ZrIrSn [P-62c, No. 190], Al<sub>Sn</sub> center, on 1 of 12 sublattice sites
functional: HSE06
average DOS within approximately ±0.4 eV of the Fermi level: 0.254 states/eV per atom